Simulation summary

We ran DFT-r2SCAN on a Zn atom (neighbours O at 1.91, 1.91 and 1.93 Å; nearest metal Zn at 2.91 Å; 2.23 Å from the defect) at an O vacancy (charge +1; the missing O was bonded to 2 Ga and 1 Zn; nearest metals Ga at 1.8 Å, Zn at 2.2 Å, Ga at 2.9 Å, Zn at 2.9 Å and Ga at 3.2 Å) in amorphous gallium-zinc oxide (1:1 Ga:Zn) (remark: not checked against measurements; a learned potential made the glass; the isotropic part lacks core polarization; this form is never the stable one in HSE06) and found that its zinc-67 isotropic hyperfine constant is 32.1 MHz, its ⁶⁷Zn hyperfine principal value (smallest in magnitude) is 27.2 MHz, its zinc-67 principal hyperfine parameter A of intermediate magnitude is 31.2 MHz and its ⁶⁷Zn hyperfine coupling Azz (largest-magnitude principal value) is 38.0 MHz. When initially unpassivated GaAs(110) with chlorine adsorbed to an areal density of 1.5 atoms/nm² (A = 1.35 nm² per surface cell) is calculated with r2SCAN+rVV10 (remark: from a provisional projection), the mean ICOHP per Cl–Ga bond, added Cl with 1 Ga neighbours is -6.48 eV and the mean ICOBI per Cl–Ga bond, added Cl with 1 Ga neighbours is 0.88. We ran rev-vdW-DF2//r2SCAN+rVV10 on the etch step Cl2(g) → Cl (held as an anion, near the surface but with no covalent bond to it) + Cl (on the site's own Si and its neighbour Si), with the surface's Si-Si (the named bond) parted (the first reaction of Cl2 near the Si-Si dimer bond of (*Ge)2(*SiCl)SiCl; Ge in place of two of the site's Si neighbours) on Si(100)-(2×1), with one Cl on each dimer atom (1.18 nm² cell) (remark: r2SCAN+rVV10 missed its lab check on barriers; another bond may react more easily) and found that its activation barrier relative to the adsorbed state is 0.55 eV, its TS energy relative to separated reactants is 0.39 eV, its reverse barrier is 0.56 eV and its Ea,overall (largest rise from any state to a later one) is 0.55 eV. We ran DFT-r2SCAN on an In atom (neighbours O at 2.05, 2.14, 2.16 and 2.25 Å; nearest metal In at 3.38 Å; 1.98 Å from the defect) at an O vacancy (charge +1; the missing O was bonded to 2 In and 1 Ga; nearest metals In at 1.9 Å, In at 2.0 Å, Ga at 2.8 Å, In at 3.2 Å and In at 4.0 Å) in amorphous In-Ga-Zn oxide (In:Ga:Zn = 4:1:1) (remark: a learned potential made the glass; it may ionize in a larger cell; this form is never the stable one in HSE06) and found that its atomic s spin population ρs in the PAW sphere is 0.050 electrons, its p contribution to the atom's net spin in its projector augmented-wave (PAW) sphere is 0.044 electrons and its atomic d spin population ρd within the PAW radius is 0.007 electrons.